Calculated properties

- trigonal InMnVF₆(112̄0) slab (#149), film thickness 11.0 Å: DFT (PBEsol) VBM depth below vacuum 4.5 eV